Task: estimate the r²SCAN+rVV10 on r²SCAN geometries result for (111) cleavage through a layer of substitutional Si on Co sites in CoSi2 [Fm-3m, cubic] (fluorite-type, coverage 2.05 Si atoms per square nanometre (1 in 4 2D primitive cells), no net cell charge, fracture plane between layers 1.53 Å apart, Si terminating both halves) (remark: not checked against measurements).
Answer: change in work of separation per Si solute atom vs. the undoped crystal, without surface relaxation -0.70 eV, peak cohesive stress in unrelaxed cleavage, approximated by the stress at r2SCAN's peak-stress opening 30.8 GPa and relative change in peak traction compared with the pure crystal, estimated at the r2SCAN peak opening -3.3 %